MoV4Zr (No. 216), neutral molybdenum vacancy, 24-atom cell
functional: DFT-LDA
density of states within about 0.4 eV of the Fermi level: 1.381 states/eV per atom